DFT results

BaSiN₂ (Pnma, No. 62)
functional: r²SCAN
shortest Si–N distance: 1.73 angstrom
shortest Ba–N distance: 2.73 angstrom

Fe2Pt8Cu (C2/m)
functional: r²SCAN
shortest Fe–Pt distance: 2.63 angstrom
shortest Pt–Cu distance: 2.68 angstrom

Rb₃PdBr₆ (P2₁/c, No. 14)
functional: r2SCAN+rVV10
shortest Pd–Br distance: 2.49 angstrom
shortest Rb–Br distance: 3.24 angstrom

CoNi₂GeH (P4/mmm, No. 123)
functional: r²SCAN
shortest Ni–H distance: 1.78 angstrom
shortest Co–H distance: 1.83 angstrom
shortest Co–Ge distance: 2.51 angstrom

La₃Y₄In₄ (Immm, No. 71)
functional: r²SCAN
d_NN(In–In): 3.04 angstrom
shortest Y–In distance: 3.08 angstrom
shortest La–In distance: 3.50 angstrom

La₅Al₂Ge₂ (Cmce, No. 64)
functional: r²SCAN
d_NN(Al–Al): 2.60 angstrom
shortest La–Ge distance: 3.12 angstrom

CuC₃N₃H₄Br (P1̄, No. 2)
functional: r2SCAN+rVV10
shortest C–H distance: 1.08 angstrom
shortest C–N distance: 1.31 angstrom
shortest Cu–N distance: 1.96 angstrom
shortest Cu–Br distance: 2.47 angstrom

La₃Zn₂Ge₂ (Immm, No. 71)
functional: r²SCAN
d_NN(Zn–Zn): 2.43 angstrom
shortest Zn–Ge distance: 2.55 angstrom
shortest La–Ge distance: 3.20 angstrom
shortest La–Zn distance: 3.21 angstrom

TiFe (Pm3̄m, No. 221)
functional: r²SCAN
shortest Ti–Fe distance: 2.54 angstrom

Sr2RuO4 (I41/acd)
functional: r²SCAN
shortest Ru–O distance: 1.95 angstrom
shortest Sr–O distance: 2.46 angstrom

Li₂UNb₃N₆ (C2/m, No. 12)
functional: r²SCAN
shortest Nb–N distance: 2.11 angstrom
shortest Li–N distance: 2.21 angstrom
shortest U–N distance: 2.22 angstrom

V₃FeRh₂ (Cmmm, No. 65)
functional: r²SCAN
shortest V–Fe distance: 2.57 angstrom
shortest V–Rh distance: 2.61 angstrom

Cs3Mn2InCl9 (P-3m1)
functional: r2SCAN+U+rVV10
shortest Mn–Cl distance: 2.52 angstrom
shortest In–Cl distance: 2.71 angstrom
shortest Cs–Cl distance: 3.65 angstrom

CaLa2Ni2 (P4/mbm)
functional: r²SCAN
d_NN(Ni–Ni): 2.59 angstrom
shortest La–Ni distance: 2.98 angstrom
shortest Ca–Ni distance: 3.16 angstrom

Sr₂ZnFeO₆ (Fm3̄m, No. 225)
functional: r2SCAN+U
shortest Fe–O distance: 1.85 angstrom
shortest Zn–O distance: 2.02 angstrom
shortest Sr–O distance: 2.74 angstrom

Sc₈Zr₄In (C2/m, No. 12)
functional: r²SCAN
d_NN(Sc–Sc): 2.80 angstrom
shortest Sc–Zr distance: 3.04 angstrom
shortest Sc–In distance: 3.19 angstrom

Mn₄Pd₅Ag (Pmmm, No. 47)
functional: r²SCAN
shortest Mn–Pd distance: 2.67 angstrom
shortest Pd–Ag distance: 2.80 angstrom

Gd3GaO (Pm-3m)
functional: r²SCAN
shortest Gd–O distance: 2.38 angstrom
shortest Gd–Ga distance: 3.36 angstrom

Y₃InAl₃ (C2/m, No. 12)
functional: r²SCAN
d_NN(Al–Al): 2.61 angstrom
shortest In–Al distance: 2.72 angstrom
shortest Y–Al distance: 3.09 angstrom

BiI₂F (Immm, No. 71)
functional: r2SCAN+rVV10
shortest Bi–F distance: 2.26 angstrom
shortest Bi–I distance: 3.09 angstrom

YIr₂GaSi (P4/nmm, No. 129)
functional: r²SCAN
shortest Ir–Si distance: 2.34 angstrom
shortest Ir–Ga distance: 2.54 angstrom
shortest Y–Ir distance: 3.09 angstrom

MnAu5Zn6 (Immm)
functional: r²SCAN
shortest Au–Zn distance: 2.69 angstrom
shortest Mn–Zn distance: 2.79 angstrom

Cs₂AgYbCl₆ (Fm3̄m, No. 225)
functional: r2SCAN+rVV10
shortest Yb–Cl distance: 2.59 angstrom
shortest Ag–Cl distance: 2.68 angstrom
shortest Cs–Cl distance: 3.73 angstrom

Ni4AuZn3 (Pmma)
functional: r²SCAN
shortest Ni–Zn distance: 2.46 angstrom
shortest Ni–Au distance: 2.58 angstrom

Sc₆FeCu₅ (Immm, No. 71)
functional: r²SCAN
shortest Sc–Cu distance: 2.75 angstrom
shortest Sc–Fe distance: 2.75 angstrom

Rb₂K₂ZnBi₂ (R3̄m, No. 166)
functional: r2SCAN+rVV10
shortest Zn–Bi distance: 2.55 angstrom
shortest K–Bi distance: 3.52 angstrom
shortest Rb–Zn distance: 3.77 angstrom

Ba₂GeTe₅ (Cm, No. 8)
functional: r2SCAN+rVV10
shortest Ge–Te distance: 2.58 angstrom
d_NN(Te–Te): 2.74 angstrom
shortest Ba–Te distance: 3.58 angstrom

ScZr₈ (I4/mmm, No. 139)
functional: r²SCAN
d_NN(Zr–Zr): 3.20 angstrom
shortest Sc–Zr distance: 3.21 angstrom

Ba₈AuGe₂ (C2/m, No. 12)
functional: r²SCAN
shortest Ba–Ge distance: 3.32 angstrom
shortest Ba–Au distance: 3.37 angstrom

FePdTeO₆ (C2, No. 5)
functional: r2SCAN+U
shortest Te–O distance: 1.94 angstrom
shortest Pd–O distance: 2.00 angstrom
shortest Fe–O distance: 2.15 angstrom

La₂Pt₂Cu (Immm, No. 71)
functional: r²SCAN
shortest Pt–Cu distance: 2.67 angstrom
shortest La–Pt distance: 3.01 angstrom

Cs₄CmO₄ (C2/m, No. 12)
functional: r2SCAN+rVV10
d_NN(Cm–O): 2.10 angstrom
shortest Cs–O distance: 2.73 angstrom